- the transition state of the gas-phase ligand exchange WF6 + BH3 → WHF5 + BH2F, singlet path, step 1 of 2: ωB97X-D3(BJ) B-F distance (bond that the reaction forms) 1.87 Å, B-F Mayer bond order (bond that the reaction forms) 0.27
- intermediate in the aqueous cleavage of the B-F bond of [B(OH)2F-F]⁻ by water, 3 further explicit waters, in pure water, dissociative path; at this point: with the bond broken and nothing in its place: B3LYP-D4/C-PCM B-F distance (bond to the leaving group) 3.442 Å
- gaseous BFBr⁻, singlet, anion of: bromofluoroboron: ωB97X-D3(BJ) B-F distance 1.315 Å, B-Br distance 2.510 Å, Br-B-F angle 98 degrees
- first intermediate in the aqueous cleavage of the B-F bond of [B(OH)3-F]⁻ by water (helped by HF), 3 further explicit waters, etchant at 1 mol/L, dissociative path; at this point: with the bond broken and nothing in its place: B3LYP-D4/C-PCM B-F distance (bond to the leaving group) 4.758 Å
- gaseous BFBr⁺, singlet, cation of: bromofluoroboron: ωB97X-D3(BJ) B-F distance 1.237 Å, B-Br distance 1.757 Å, Br-B-F angle 180 degrees
- gaseous [BF3]2: PBE0-D3(BJ) B-F distance (centre to ligand) 1.309 Å, intrinsic atomic orbital charge on the central B 1.06 e, Bader charge on the central B 2.48 e, distance between the two central atoms 3.460 Å
- intermediate in the aqueous cleavage of the B-F bond of [B(OH)3-F]⁻ by water, 3 further explicit waters, in pure water, dissociative path; at this point: with the bond broken and nothing in its place: B3LYP-D4/C-PCM B-F distance (bond to the leaving group) 3.415 Å
- aqueous [B(OH)3-F]⁻, reactant, before attack at the bond written as a dash: B3LYP-D4/C-PCM B-F distance (bond to the leaving group) 1.479 Å